A vacant O site adjacent to a Ga atom occupying a Zr lattice site in monoclinic zirconia (P2$_1$/c, No. 14) (charge +2, spin 1/2, on the O site with 3 Zr at a mean 2.09 Å, about C1 symmetry, nucleus: Zr with 6 O at 2.02 to 2.20 Å, 2.18 Å from the atom with the most spin) was studied in DD-PBE0 on HSE06 geometries, where its ⁹¹Zr quadrupole coupling constant C$_Q$ equals -76.2 MHz and its local spin population from Voronoi analysis equals -0.017 electrons.